First-principles data

Formula & Case & Method & Remark & Result \\
\hline
clean (100)-oriented TiN surface & reaction [C2H5S]* + MoCl5 → Cl* + [C2H5S]MoCl4* at a full inhibitor layer of ethanethiol (bound by EtSH → C2H5S* + ½ H2; 5.0 per nm²), simulation cell cross-section 1.78 nm² & rev-vdW-DF2//r2SCAN+rVV10 & not checked against measurements; in the adsorbed product the ligand only bridges to the surface; other bonds change too & reaction energy with the products still adsorbed, referenced to the separated reactants -1.99 eV \\
Si0.5Ge0.5(100)-2×1 surface with one hydrogen atom bonded to each end of every dimer & reaction Ge-H* + SiCl4 → Ge-SiCl3* + HCl, simulation cell cross-section 1.22 nm² & r2SCAN+rVV10 & not checked against measurements; one random arrangement of the alloy; other bonds change too & reaction energy with the products still adsorbed, referenced to the separated reactants 0.14 eV; overall energy change of reaction from isolated reactants to isolated products 0.31 eV; byproduct desorption energy, E_des 0.17 eV \\